Simulation summary

Q: What does rSCAN give for rhombohedral YNaSTe in R3m?
A: The calculated band-gap energy is 1.6 eV.

Task: estimate the HSEsol+SOC result for Ca2AuCu3 in Cm (on the lattice of Ca2AuZn3).
Answer: calculated band-gap energy 0.0 eV

Q: What does r²SCAN give for Sc3IrGaAl2Ge2 in Amm2?
A: The calculated band-gap energy is 0.0 eV.

Task: estimate the r²SCAN result for orthorhombic TaVGa2 in Amm2 (+0.8% biaxial strain in the (001) plane).
Answer: calculated band-gap energy 0.0 eV